First-principles data

DFT (PBEsol) gives the V_In[0] defect in ordered In0.5Al0.5Sb [I-42d, No. 122] (32 atoms per supercell) a mean outward shift of the defect site's first shell of neighbours of -0.346 Å and a largest shift of a host atom of 0.360 Å. r2SCAN meta-GGA gives a neutral K-on-Bi antisite in KBi2 [Fd-3m] (24-atom cell) a mean outward shift of the defect site's first shell of neighbours of 0.059 Å and a largest shift of a host atom of 0.111 Å. DFT (PBE) predicts that the V_N[0] defect (next to 1 Nb and 5 Ti) in Ti4NbN5 [C2/m, No. 12] (30 atoms per supercell) has a mean outward shift of the defect site's first shell of neighbours of 0.078 Å and a largest shift of a host atom of 0.092 Å. r2SCAN meta-GGA predicts that the V_Cu[0] defect in ordered CuIn0.5Ga0.5O2 [C2/m, No. 12] (32 atoms per supercell) has a mean outward shift of the defect site's first shell of neighbours of 0.033 Å and a largest shift of a host atom of 0.092 Å. r2SCAN meta-GGA predicts that a neutral Mg vacancy in MgZn2O3 [P63mc] (48-atom cell) has a mean outward shift of the defect site's first shell of neighbours of 0.217 Å and a largest shift of a host atom of 0.234 Å. r2SCAN meta-GGA predicts that the V_Si[0] defect (site 10 of 11) in Ge3Si11 [Cm, No. 8] (56 atoms per supercell) has a mean outward shift of the defect site's first shell of neighbours of -0.225 Å and a largest shift of a host atom of 0.416 Å. PBE+D3(BJ) predicts that the Vac_V[0] defect in MoVS3Se [P3m1, No. 156] (24 atoms per supercell) has a mean outward shift of the defect site's first shell of neighbours of 0.080 Å and a largest shift of a host atom of 0.110 Å. DFT (PBE) predicts that the Rh_Cu[0] defect in RhCuAl2 [P4/mmm, No. 123] (32 atoms per supercell) has a mean outward shift of the defect site's first shell of neighbours of 0.001 Å and a largest shift of a host atom of 0.009 Å. DFT (PBEsol) gives a neutral O vacancy in Sc2MgO4 [Fd-3m] (28-atom cell) a mean outward shift of the defect site's first shell of neighbours of 0.006 Å and a largest shift of a host atom of 0.087 Å. DFT (PBE) predicts that the In_P[0] defect in indium phosphide (32 atoms per supercell) has a mean outward shift of the defect site's first shell of neighbours of 0.174 Å and a largest shift of a host atom of 0.174 Å. r2SCAN meta-GGA gives the V_Ge[0] defect (next to 3 Ge and 1 Si) in GeSi2 [C2/m, No. 12] (72 atoms per supercell) a mean outward shift of the defect site's first shell of neighbours of -0.214 Å and a largest shift of a host atom of 0.277 Å. DFT (PBEsol) predicts that the Sn_Si[0] defect (site 4 of 4) in ordered Si0.5Ge0.125Sn0.375 [R3m, No. 160] (32 atoms per supercell) has a mean outward shift of the defect site's first shell of neighbours of 0.137 Å and a largest shift of a host atom of 0.197 Å.